1. TiMnIrSi [F4̄3m, #216]: GW (G0W0@r2SCAN) Z_VBM 0.74, QP weight at the CBM 0.74